DFT results

Task: estimate the r²SCAN+rVV10//rev-vdW-DF2 result for SiHOH* → SiOH* + H* on Mo(110) (remark: the same calculation in rev-vdW-DF2 missed its lab check).
Answer: energy barrier for the surface reaction from the adsorbed initial state 0.02 eV

Q: What does RPBE//rev-vdW-DF2 give for Ru(CH$_2$CHCH$_2$)$_2$* → Ru(CH$_2$CHCH$_2$)(CH$_2$CHCH)* + H* on Ru(0001) (remark: the barrier may be far too high, as the path may not begin at the reactant's lowest pose)?
A: The energy barrier for the surface reaction from the adsorbed initial state is 0.16 eV.